{"formula": "Re2SeTe3", "sg": "P-1", "case": "sheet, 1 layer", "xc": "r2SCAN+D3(BJ)", "theoretical E_g [eV]": 1.09}
{"formula": "Ru4Ir", "sg": "R-3m", "xc": "DFT-PBEsol", "theoretical E_g [eV]": 0.00}